With DFT (r2SCAN), we obtain for CaCu6Sb4 (P-6) a states at the Fermi level per eV per atom of its element (Ca 3d) of 0.29, a states at the Fermi level per eV per atom of its element (Cu 3d) of 0.13, a states at the Fermi level per eV per atom of its element (Sb 5s) of 0.063 and a states at the Fermi level per eV per atom of its element (Sb 5p) of 0.54.

Calculations on Ag4 Mg5 Zn2 (No. 2) with DFT (r2SCAN) yield a states at the Fermi level per eV per atom of its element (Ag 4d) of 0.027 and a states at the Fermi level per eV per atom of its element (Zn 3d) of 0.004.

With DFT (r2SCAN), we obtain for Ni1 Sc3 Zn8 (No. 160) a states at the Fermi level per eV per atom of its element (Sc 3d) of 1.13, a states at the Fermi level per eV per atom of its element (Ni 3d) of 0.45 and a states at the Fermi level per eV per atom of its element (Zn 3d) of 0.013.

Calculations on LaMgPd (Pmma) with DFT (r2SCAN) yield a states at the Fermi level per eV per atom of its element (La 5d) of 1.13, a states at the Fermi level per eV per atom of its element (La 4f) of 0.12 and a states at the Fermi level per eV per atom of its element (Pd 4d) of 0.10.

With DFT (r2SCAN), we obtain for Mg4Pt2Au3 (C2/m) a states at the Fermi level per eV per atom of its element (Pt 5d) of 0.16 and a states at the Fermi level per eV per atom of its element (Au 5d) of 0.048.

With DFT (r2SCAN), we obtain for Ca1 Mg1 Pd1 (No. 189) a states at the Fermi level per eV per atom of its element (Ca 3d) of 0.29 and a states at the Fermi level per eV per atom of its element (Pd 4d) of 0.081.

With DFT (r2SCAN), we obtain for TiNb4In (Cmmm) a states at the Fermi level per eV per atom of its element (Ti 3d) of 1.04, a states at the Fermi level per eV per atom of its element (Nb 4d) of 0.67, a states at the Fermi level per eV per atom of its element (In 5s) of 0.024 and a states at the Fermi level per eV per atom of its element (In 5p) of 0.27.

Calculations on CsPdPaSe3 (P21/m) with r2SCAN+rVV10 yield a states at the Fermi level per eV per atom of its element (Pd 4d) of 0.19, a states at the Fermi level per eV per atom of its element (Pa 6d) of 0.14, a states at the Fermi level per eV per atom of its element (Pa 5f) of 1.81 and a states at the Fermi level per eV per atom of its element (Se 4p) of 0.075.

With DFT (r2SCAN), we obtain for Cr3 Rh1 V4 (No. 123) a states at the Fermi level per eV per atom of its element (V 3d) of 0.49, a states at the Fermi level per eV per atom of its element (Cr 3d) of 0.20 and a states at the Fermi level per eV per atom of its element (Rh 4d) of 0.27.

Calculations on H6 K1 N2 S1 (No. 15) with r2SCAN+rVV10 yield a states at the Fermi level per eV per atom of its element (N 2p) of 0.00, a states at the Fermi level per eV per atom of its element (H 1s) of 0.00 and a states at the Fermi level per eV per atom of its element (S 3p) of 0.00.

With DFT (r2SCAN), we obtain for CaGaAl2 (Pnma) a states at the Fermi level per eV per atom of its element (Ca 3d) of 0.23, a states at the Fermi level per eV per atom of its element (Ga 4s) of 0.019, a states at the Fermi level per eV per atom of its element (Ga 4p) of 0.34 and a states at the Fermi level per eV per atom of its element (Al 3p) of 0.22.

Calculations on Co3Te8 (R-3) with DFT (r2SCAN) yield a states at the Fermi level per eV per atom of its element (Co 3d) of 0.25, a states at the Fermi level per eV per atom of its element (Te 5s) of 0.010 and a states at the Fermi level per eV per atom of its element (Te 5p) of 0.14.

With DFT (r2SCAN), we obtain for CaMgAuIn (C2/m) a states at the Fermi level per eV per atom of its element (Ca 3d) of 0.41, a states at the Fermi level per eV per atom of its element (Au 5d) of 0.051, a states at the Fermi level per eV per atom of its element (In 5s) of 0.051 and a states at the Fermi level per eV per atom of its element (In 5p) of 0.52.

With DFT (r2SCAN), we obtain for SrLaNi10 (Pmmm) a states at the Fermi level per eV per atom of its element (Sr 4d) of 0.18, a states at the Fermi level per eV per atom of its element (La 5d) of 0.21, a states at the Fermi level per eV per atom of its element (La 4f) of 0.045 and a states at the Fermi level per eV per atom of its element (Ni 3d) of 0.70.

With DFT (r2SCAN), we obtain for Sc4Mg5Hf (P4/mmm) a states at the Fermi level per eV per atom of its element (Sc 3d) of 1.43 and a states at the Fermi level per eV per atom of its element (Hf 5d) of 1.32.

With DFT (r2SCAN), we obtain for Cr2 Mo3 V7 (No. 139) a states at the Fermi level per eV per atom of its element (V 3d) of 0.98, a states at the Fermi level per eV per atom of its element (Mo 4d) of 0.43 and a states at the Fermi level per eV per atom of its element (Cr 3d) of 0.96.

Calculations on MoFeAs2 (Pmc21) with DFT (r2SCAN) yield a states at the Fermi level per eV per atom of its element (Mo 4d) of 0.94, a states at the Fermi level per eV per atom of its element (Fe 3d) of 0.76, a states at the Fermi level per eV per atom of its element (As 4s) of 0.022 and a states at the Fermi level per eV per atom of its element (As 4p) of 0.12.

With DFT (r2SCAN), we obtain for Cu2 Ga1 Ti3 (No. 123) a states at the Fermi level per eV per atom of its element (Ti 3d) of 0.89, a states at the Fermi level per eV per atom of its element (Cu 3d) of 0.13, a states at the Fermi level per eV per atom of its element (Ga 4s) of 0.015 and a states at the Fermi level per eV per atom of its element (Ga 4p) of 0.12.

Calculations on Ac1 Cs3 Te6 Th2 (No. 12) with r2SCAN+rVV10 yield a states at the Fermi level per eV per atom of its element (Ac 6d) of 1.32, a states at the Fermi level per eV per atom of its element (Ac 5f) of 0.069, a states at the Fermi level per eV per atom of its element (Th 6d) of 1.54, a states at the Fermi level per eV per atom of its element (Th 5f) of 0.50, a states at the Fermi level per eV per atom of its element (Te 5s) of 0.004 and a states at the Fermi level per eV per atom of its element (Te 5p) of 0.092.

Calculations on Ge5 Ir2 La5 (No. 12) with DFT (r2SCAN) yield a states at the Fermi level per eV per atom of its element (La 5d) of 0.51, a states at the Fermi level per eV per atom of its element (La 4f) of 0.072, a states at the Fermi level per eV per atom of its element (Ir 5d) of 0.41, a states at the Fermi level per eV per atom of its element (Ge 4s) of 0.023 and a states at the Fermi level per eV per atom of its element (Ge 4p) of 0.37.

With DFT (r2SCAN), we obtain for Mg3 Ru2 Sn3 Zn1 (No. 189) a states at the Fermi level per eV per atom of its element (Ru 4d) of 0.64, a states at the Fermi level per eV per atom of its element (Zn 3d) of 0.006, a states at the Fermi level per eV per atom of its element (Sn 5s) of 0.045 and a states at the Fermi level per eV per atom of its element (Sn 5p) of 0.20.

With DFT (r2SCAN), we obtain for Hf2Ta5Co6 (R-3m) a states at the Fermi level per eV per atom of its element (Hf 5d) of 0.74, a states at the Fermi level per eV per atom of its element (Ta 5d) of 0.78 and a states at the Fermi level per eV per atom of its element (Co 3d) of 0.78.

With DFT (r2SCAN), we obtain for Co1 Hf1 Si3 (No. 65) a states at the Fermi level per eV per atom of its element (Hf 5d) of 0.41, a states at the Fermi level per eV per atom of its element (Co 3d) of 0.42 and a states at the Fermi level per eV per atom of its element (Si 3p) of 0.11.

With DFT (r2SCAN), we obtain for TaW3 (R-3m) a states at the Fermi level per eV per atom of its element (Ta 5d) of 0.22 and a states at the Fermi level per eV per atom of its element (W 5d) of 0.25.

With DFT (r2SCAN), we obtain for Ba1 Cu1 Rh1 Sb2 (No. 129) a states at the Fermi level per eV per atom of its element (Ba 5d) of 0.28, a states at the Fermi level per eV per atom of its element (Rh 4d) of 0.63, a states at the Fermi level per eV per atom of its element (Cu 3d) of 0.13, a states at the Fermi level per eV per atom of its element (Sb 5s) of 0.057 and a states at the Fermi level per eV per atom of its element (Sb 5p) of 0.46.

With DFT (r2SCAN), we obtain for YPd3P2 (C2/m) a states at the Fermi level per eV per atom of its element (Y 4d) of 0.36, a states at the Fermi level per eV per atom of its element (Pd 4d) of 0.27 and a states at the Fermi level per eV per atom of its element (P 3p) of 0.34.

With DFT (r2SCAN), we obtain for La4 Sn8 Zn1 (No. 25) a states at the Fermi level per eV per atom of its element (La 5d) of 0.39, a states at the Fermi level per eV per atom of its element (La 4f) of 0.059, a states at the Fermi level per eV per atom of its element (Zn 3d) of 0.008, a states at the Fermi level per eV per atom of its element (Sn 5s) of 0.025 and a states at the Fermi level per eV per atom of its element (Sn 5p) of 0.25.

With DFT (r2SCAN), we obtain for Ce1 Rh1 Sn2 (No. 63) a states at the Fermi level per eV per atom of its element (Ce 5d) of 0.45, a states at the Fermi level per eV per atom of its element (Ce 4f) of 0.62, a states at the Fermi level per eV per atom of its element (Rh 4d) of 0.34, a states at the Fermi level per eV per atom of its element (Sn 5s) of 0.027 and a states at the Fermi level per eV per atom of its element (Sn 5p) of 0.23.

Calculations on Mg3 Pd7 (No. 12) with DFT (r2SCAN) yield a states at the Fermi level per eV per atom of its element (Pd 4d) of 0.65.

With DFT (r2SCAN), we obtain for Cu2 Fe1 Pd6 (No. 12) a states at the Fermi level per eV per atom of its element (Fe 3d) of 0.40, a states at the Fermi level per eV per atom of its element (Pd 4d) of 0.46 and a states at the Fermi level per eV per atom of its element (Cu 3d) of 0.15.

With DFT (r2SCAN), we obtain for Pt3ZnAl2 (P4/mmm) a states at the Fermi level per eV per atom of its element (Pt 5d) of 0.36, a states at the Fermi level per eV per atom of its element (Zn 3d) of 0.006 and a states at the Fermi level per eV per atom of its element (Al 3p) of 0.30.

With r2SCAN+rVV10, we obtain for Bi3 Eu5 (No. 193) a states at the Fermi level per eV per atom of its element (Eu 5d) of 0.13, a states at the Fermi level per eV per atom of its element (Eu 4f) of 0.29, a states at the Fermi level per eV per atom of its element (Bi 6s) of 0.002 and a states at the Fermi level per eV per atom of its element (Bi 6p) of 0.043.